Computed values

Task: estimate the optB88-vdW//r²SCAN+rVV10 result for the reaction C2H5S* + H2 → C2H6S + H* at a full inhibitor layer of diethyl sulfide (bound by Et2S → C2H5S* + C2H5*; 2.7 per nm²) on W(110) (clean surface) (1.48 nm² supercell) (remark: r2SCAN+rVV10 missed its lab check on layers' densities and losses; the reference surface relaxed to a lower form).
Answer: net reaction energy with reactants and products at infinite separation 1.79 eV

Task: estimate the transition-state theory on r²SCAN+rVV10 result for the reaction O-H* + Ru(acac)2(CO)2 → O-Ru(acac)(CO)2* + Hacac (Ru(acac)2(CO)2 = bis(acetylacetonato)dicarbonylruthenium) at a full inhibitor layer of bis(dimethylamino)dimethylsilane (bound by SiMe2(NMe2)2 + H* → SiC4H12N* + C2H7N; 2.1 per nm²) on amorphous SiO2 surface bearing 4.1 OH groups per nm² (1.45 nm² slab cell, gas phase at 10 Pa) (remark: not checked against measurements; from a constrained structure, not a true saddle; one patch of a glass that a learned potential made; the slab has a lower form; the top may be a constrained point on the way into the layer; with estimated vibrations).
Answer: activation energy of the reaction from the adsorbed state, from the local Arrhenius slope at 250 °C 1.93 eV, log10 of the surface reaction rate constant relative to the adsorbed state, k in s⁻¹, T = 250 °C -7.8, log10(k_rev/s⁻¹) at 250 °C 6.2 and log10 of the probability of reaction per gas-surface collision at 250 °C -19.9

Q: What does transition-state theory on optB88-vdW//r²SCAN+rVV10 give for the reaction CHO2* + H2 → HCOOH + H* at a full inhibitor layer of HCOOH (bound by HCOOH → CHO2* + ½ H2; 5.6 per nm²) on pristine (100) surface of TiN (1.78 nm² slab cell, gas phase at 10 Pa) (remark: r2SCAN+rVV10 missed its lab check on layers' densities and losses; a higher saddle may lie on the way)?
A: The common logarithm of the net per-site reaction rate in s⁻¹ at 150 °C, competition from other reactions ignored is -26.6, the common logarithm of the net per-site reaction rate in s⁻¹ at 250 °C, competition from other reactions ignored is -20.0, the common logarithm of the net per-site reaction rate in s⁻¹ at 350 °C, competition from other reactions ignored is -15.6 and the common logarithm of the net per-site reaction rate in s⁻¹ at 450 °C, competition from other reactions ignored is -12.5.

Q: What does transition-state theory on HSE06-D3(BJ)//r²SCAN+rVV10 give for the reaction LaCp3 → La(C5H5)2* + C5H5* (LaCp3 = tris(cyclopentadienyl)lanthanum) on amorphous HfO2 surface bearing 6.7 OH groups per nm² (1.19 nm² slab cell, gas phase at 10 Pa) (remark: r2SCAN+rVV10 missed its lab check on sticking probabilities; one patch of a glass that a learned potential made; the product can fall back, so it assumes a further step that takes 1 s; with estimated vibrations)?
A: The common logarithm of the net per-site reaction rate in s⁻¹ at 150 °C, competition from other reactions ignored is -1.0, the common logarithm of the net per-site reaction rate in s⁻¹ at 250 °C, competition from other reactions ignored is -0.9, the common logarithm of the net per-site reaction rate in s⁻¹ at 350 °C, competition from other reactions ignored is -1.4 and the common logarithm of the net per-site reaction rate in s⁻¹ at 450 °C, competition from other reactions ignored is -3.2.

Task: estimate the transition-state theory on r²SCAN+rVV10 result for HfCl4 adsorbed on a full inhibitor layer of imidazole (bound by imidazole → C3H3N2* + ½ H2; 6.1 per nm²) on bare Cu(111) (1.48 nm² cell, gas at 10 Pa) (remark: not checked against measurements; with estimated vibrations).
Answer: log10(θ) at adsorption-desorption equilibrium for the intact molecule, 250 °C, reactions ignored -9.0

Task: estimate the transition-state theory on rev-vdW-DF2//r²SCAN+rVV10 result for (cyclopentadienyl)tris(dimethylamido)hafnium adsorbed on 0.25 ML O(hcp)/Ru(0001) in the (2×2) phase (1.01 nm² slab cell, gas phase at 10 Pa) (remark: not checked against measurements; crowded by its periodic images; the adsorbed molecule has a nearly broken bond).
Answer: log10(θ) at adsorption-desorption equilibrium for the intact molecule, 250 °C, reactions ignored -2.1